{"compound": "α-quartz SiO2(10-10) with 7.6 vicinal silanols per nm²", "system": "reaction O-H* + SiMe3(NMe2) → O-SiMe3* + HNMe2 (first ligand exchange), 1.31 nm² cell", "method": "r²SCAN+rVV10", "change in zero-point energy on adsorption, before reaction [eV]": -0.06}
{"compound": "Si(100)-(2×1) with H-Si-Si-H surface dimers", "system": "reaction Si-H* + Ir(acac)3 → Si-Ir(acac)2* + Hacac (ligand exchange on a hydrogen-ended surface), 1.18 nm² slab cell", "method": "r²SCAN+rVV10", "remark": "a structure isn't fully relaxed", "change in zero-point energy on adsorption, before reaction [eV]": 0.00, "zero-point energy correction to the reaction energy from the separated reactants to the separated products [eV]": 0.05}